Simulation summary

formula & symmetry & method & remark & result \\
\hline
NiGeO$_3$ & R$\bar{3}$, rhombohedral & DFT-HSE06 & without scattering by spins & lattice thermal conductivity along a at 300 K by the Boltzmann equation in HSE06 17.63 W/(m K); lattice thermal conductivity along b at 300 K by the Boltzmann equation in HSE06 17.63 W/(m K); lattice thermal conductivity along c at 300 K by the Boltzmann equation in HSE06 15.58 W/(m K); mean lattice thermal conductivity with one isotope of each element at 300 K by the Boltzmann equation in HSE06 17.32 W/(m K); lattice thermal conductivity in its best direction at 300 K by the Boltzmann equation in HSE06 17.63 W/(m K) \\
Sr$_2$Hf$_7$O$_{16}$ & R$\bar{3}$, rhombohedral & DFT-HSE06 & - & lattice thermal conductivity along a at 300 K by the Boltzmann equation in HSE06 5.35 W/(m K); lattice thermal conductivity along b at 300 K by the Boltzmann equation in HSE06 5.35 W/(m K); lattice thermal conductivity along c at 300 K by the Boltzmann equation in HSE06 6.30 W/(m K); free path beyond which half of the heat is carried at 300 K by the Boltzmann equation in HSE06 41.5 nm; mean lattice thermal conductivity with one isotope of each element at 300 K by the Boltzmann equation in HSE06 5.67 W/(m K); share of the heat-carrying phonons' scattering that is by four-phonon collisions at 300 K by the Boltzmann equation in HSE06 4.3 % \\
Cs$_4$BaSr$_3$As$_4$O$_{12}$ & P1, triclinic & DFT-HSE06 & - & lattice thermal conductivity along a at 300 K by the Boltzmann equation in HSE06 0.33 W/(m K); lattice thermal conductivity along b at 300 K by the Boltzmann equation in HSE06 0.67 W/(m K); lattice thermal conductivity along c at 300 K by the Boltzmann equation in HSE06 0.40 W/(m K); free path beyond which half of the heat is carried at 300 K by the Boltzmann equation in HSE06 4.4 nm; mean lattice thermal conductivity with one isotope of each element at 300 K by the Boltzmann equation in HSE06 0.46 W/(m K); share of the heat-carrying phonons' scattering that is by four-phonon collisions at 300 K by the Boltzmann equation in HSE06 28.4 % \\
BeB$_2$CN$_4$ & P$\bar{6}$, hexagonal & HSE06+D3 & - & lattice thermal conductivity along a at 300 K by the Boltzmann equation in HSE06 173.40 W/(m K); lattice thermal conductivity along b at 300 K by the Boltzmann equation in HSE06 173.40 W/(m K); lattice thermal conductivity along c at 300 K by the Boltzmann equation in HSE06 2.00 W/(m K); share of the heat-carrying phonons' scattering that is by four-phonon collisions at 300 K by the Boltzmann equation in HSE06 4.4 %; lattice thermal conductivity in its best direction at 300 K by the Boltzmann equation in HSE06 173.40 W/(m K); free path beyond which half of the heat is carried at 300 K by the Boltzmann equation in HSE06 58.5 nm \\